{"formula": "orthorhombic titanium disilicide (TiSi2)", "sg": "No. 70", "case": "free-standing (001) slab, 2.98 nm thick,, cell axes a, b, c in order of increasing length, atomic layers: 14, temperature: 300 K, transport direction: [1-10], projection: atomic spheres", "xc": "r²SCAN", "share of the ballistic conductance carried by surface states (over 75% of their weight within 5 Å of the surface) [%]": 10}
{"formula": "cubic copper (Cu)", "sg": "No. 225", "case": "free-standing (111) slab, 3.1 nm thick,, 15-atomic-layer slab, ordered H adsorption on the top side at 9 × 10¹⁴ atoms/cm², conduction along [10-1] at 300 K, site-projected within atomic spheres", "xc": "r²SCAN", "share of the ballistic conductance carried by surface states (over 75% of their weight within 5 Å of the surface) [%]": 0.0}